Computed values

Formula	Symmetry	System	Method	Electron affinity [eV]
Mg2STe	I-42d	(110) surface, 4.3 Å film	DFT-PBEsol	3.1